First-principles data

When (ethylcyclopentadienyl)(pyrrolyl)ruthenium adsorbed on a full inhibitor layer of acetic acid (bound by AcOH + OH* → C2H3O2* + H2O; 3.4 per nm²), less one molecule per cell, on amorphous SiO2 with 4.1 OH per nm² (1.45 nm² cell, gas at 10 Pa) is calculated with transition-state theory on rev-vdW-DF2//r2SCAN+rVV10 (remark: not checked against measurements; one patch of a glass that a learned potential made; the slab has a lower form; with estimated vibrations), the log10 of the fractional coverage of physisorbed or chemisorbed intact molecules in equilibrium with the gas at 250 °C, not counting reactions is -5.0.